DFT results

When tetragonal Ca3Cu2O4Br2 (space group No. 139) is calculated with r2SCAN, the average spin moment per Cu atom including induced moments is 0.59 μB.

We ran r2SCAN+U on monoclinic Ca2WMoO6 (space group No. 14) and found that its average spin moment per W atom including induced moments is 1 μB and its average spin moment per Mo atom including induced moments is 3 μB.

We ran r2SCAN+U on Mg2VF6 (space group P42/mnm) and found that its average spin moment per V atom including induced moments is 3 μB.

We ran r2SCAN on FrRb2PtO4 (space group Immm) and found that its average spin moment per Pt atom including induced moments is 3 μB.

We ran r2SCAN on tetragonal NaMnP (space group No. 129) and found that its average spin moment per Mn atom including induced moments is 4.35 μB.

We ran r2SCAN+U+rVV10 on monoclinic CrSiF6·4H2O (space group No. 14) and found that its average spin moment per Cr atom including induced moments is 4 μB.

We ran r2SCAN on triclinic AgIrBr2F4 (space group No. 2) and found that its average spin moment per Ir atom including induced moments is 1.55 μB.

We ran r2SCAN on tetragonal V2RhPd (space group No. 123) (remark: With all its spins parallel, the crystal lies 33 meV per spin above this order in r2SCAN, which is far less than in the model. So its spins don't follow the model, and none of these values can be relied on) and found that its average spin moment per V atom including induced moments is 0.99 μB.

We ran r2SCAN on Na2GdYO4 (space group I-4m2) and found that its average spin moment per Gd atom including induced moments is 7 μB.

We ran r2SCAN+U on zircon-type NdCrO4 and found that its average spin moment per Cr atom including induced moments is 1 μB.

When monoclinic Mg2VCl6 (space group No. 12) is calculated with r2SCAN+U+rVV10, the average spin moment per V atom including induced moments is 3 μB.

When monoclinic Ca2FeTaO6 (space group No. 14) is calculated with r2SCAN+U, the average spin moment per Fe atom including induced moments is 5 μB.